DFT results

baddeleyite (ZrO₂), vacancy–lanthanum complex (V_O–La_Zr), charge +2, spin 1/2, on the O site with 3 Zr at a mean 2.09 Å, about C1 symmetry, nucleus: O with 3 Zr at 2.04 to 2.16 Å, 2.77 Å from the atom with the most spin by PBEsol on HSE06 geometries => ¹⁷O isotropic hyperfine coupling constant -4.74 MHz, ¹⁷O anisotropic HFCC A_aniso (A∥ = A_iso + 2A_aniso) -10.4 MHz, oxygen-17 quadrupole coupling constant (QCC) -1.09 MHz, spin-up minus spin-down electron count in the atom's Voronoi cell 0.067 electrons
alpha-Al₂O₃ (R-3c), magnesium–carbon complex (Mg_Al–C_Al), charge +1, spin 1/2, about C1 symmetry, nucleus: O with 3 Al at 1.77 to 1.87 Å, 2.61 Å from the atom with the most spin by HSE06 => ¹⁷O isotropic hyperfine coupling constant -7.99 MHz, ¹⁷O anisotropic HFCC A_aniso (A∥ = A_iso + 2A_aniso) -5.80 MHz, oxygen-17 quadrupole coupling constant (QCC) 3.87 MHz, η 0.28, spin-up minus spin-down electron count in the atom's Voronoi cell 0.031 electrons, s-orbital spin population in the atom's PAW sphere 0.001 electrons
orthorhombic HfO₂ (Pca2₁), zirconium–carbon complex (Zr_Hf–C_O), charge -1, spin 1/2, on the O site with 4 Hf at a mean 2.18 Å, about C1 symmetry, nucleus: O with 3 Hf at 2.14 to 2.22 Å and 1 Zr at 2.27 Å, 2.53 Å from the atom with the most spin by r2SCAN on HSE06 geometries (remark: this charge is never the stable one; the electron may be partly the host's own; in a test radical the isotropic part was over 25% off the all-electron value) => ¹⁷O isotropic hyperfine coupling constant -28.1 MHz, ¹⁷O anisotropic HFCC A_aniso (A∥ = A_iso + 2A_aniso) -9.17 MHz
ZrHfO₄ (Pc), vacancy–magnesium complex (V_O–Mg_Hf), polar orthorhombic phase, Hf and Zr in alternate (001) planes, charge +1, spin 1/2, on the O site with 2 Hf and 1 Zr at a mean 2.11 Å, about C1 symmetry, nucleus: O with 1 Hf at 2.09 Å and 2 Zr at 2.09 to 2.15 Å, 2.62 Å from the atom with the most spin by HSE06 (remark: this charge is never the stable one) => ¹⁷O isotropic hyperfine coupling constant -5.77 MHz, ¹⁷O anisotropic HFCC A_aniso (A∥ = A_iso + 2A_aniso) -5.30 MHz, oxygen-17 quadrupole coupling constant (QCC) 1.06 MHz, η 0.50, spin-up minus spin-down electron count in the atom's Voronoi cell 0.028 electrons, s-orbital spin population in the atom's PAW sphere 0.001 electrons